We ran DFT-HSE06 on SrInP (space group P3m1) (on the lattice of SrInAs) and found that its computed direct gap Eg,dir is 0.805 eV.
We ran DFT-PBEsol on LaRu2SiAs (space group I4mm) and found that its mean atomic volume is 17.7 Å3/atom.